Simulation summary

When a substrate-free ZrO₂ film 7 cation layers thick, cut parallel to the (011) plane of the non-polar Pbcn crystal (indices based on a 5.0 × 5.6 × 5.2 Å unit cell, bare surfaces) is calculated with PBEsol on r²SCAN+rVV10 geometries (remark: not checked against measurements), the polymorph energy of the bulk from which the slab was cut, measured from the monoclinic (P21/c) bulk is 159.5 meV per cation.

When a free-standing (110) slab of tetragonal (P42/nmc) HfO₂ with 6 cation layers (indexing cell: 3.6 × 3.6 × 5.2 Å, adsorbates: none, symmetry: constrained) is calculated with r²SCAN on r²SCAN+rVV10 geometries (remark: not checked against measurements), the polymorph energy of the bulk from which the slab was cut, measured from the monoclinic (P21/c) bulk is 147.5 meV per cation.

We ran HSE06 on r²SCAN+rVV10 geometries on a slab model of the orthorhombic Pca21 Hf₀.₅Zr₀.₅O₂ (011) surface (free-standing, 6 cation layers) (polar axis along c, alternating Hf and Zr planes, clean surfaces) (remark: not checked against measurements) and found that its polymorph energy of the bulk from which the slab was cut, measured from the monoclinic (P21/c) bulk is 66.5 meV per cation.